First-principles data

With r2SCAN, we obtain for a NiAl bicrystal (CsCl structure type) with Al atoms replaced by Mo at its Σ9 (221)[1-10] symmetric tilt boundary (solute coverage of 4.06 nm⁻²) (remark: a lower structure may exist) a shortest Mo-Ni distance of 2.46 Å, a shortest Mo-Al distance of 2.67 Å, a Bader charge of the Mo solute of 0.17 e and an expansion normal to the boundary, relative to the clean one of -0.07 Å.